{"formula": "Cd₄Zn₂SeS₃Te₂", "sg": "Cm, monoclinic", "xc": "DFT-HSE06", "calculated bandgap energy [eV]": 0.6}